Calculated properties

Q: What does PBEsol ΔSCF on r2SCAN+rVV10 geometries give for a C atom (bonded to 2 H and 2 C) of intact adsorbed CpH on (2×2)-O/Ru(0001) (0.25 ML, hcp hollow) (coverage 0.99 per nm²) (remark: not checked against measurements; a bond of the surface opens)?
A: The core-level C 1s binding-energy shift (relative to C bonded to 2 H and 2 C in gaseous CpH, after adding the adsorbate-free surface's work function) is -1.40 eV.

Q: What does PBEsol ΔSCF on r2SCAN+rVV10 geometries give for a C atom (in C7H9Mn; bonded to 3 C and Mn) of the adsorbed product of the step O-H* + Mn(EtCp)2 → O-Mn(EtCp)* + EtCpH on α-cristobalite SiO₂(101) surface with 4.9 single silanol groups per nm² (coverage 0.61 per nm²) (remark: not checked against measurements; the free molecule's spin state is unsure; the product may have lower forms)?
A: The carbon 1s core-electron binding energy shift (ΔCEBE) from C bonded to 4 H in gaseous CH₄ is -1.13 eV.

Task: estimate the r2SCAN ΔSCF on r2SCAN+rVV10 geometries result for a C atom (bonded to 2 H, C and Ga; one of 2 alike) of intact adsorbed GaEt3 on pristine β-Si₃N₄(0001) (coverage 0.67 per nm²) (remark: not checked against measurements; the surface is metastable, as it has a lower form; partly dissociated, with a bond stretched by over 18%; at best metastable, as a reacted form is lower).
Answer: core-level C 1s binding-energy shift relative to C bonded to 2 H, C and Ga in gaseous GaEt3 0.37 eV, C 1s core-level binding energy shift, initial-state term, relative to C bonded to 2 H, C and Ga in triethylgallium vapor 1.55 eV and final-state (screening) part of the C 1s shift (relative to C bonded to 2 H, C and Ga in gaseous GaEt3) -1.18 eV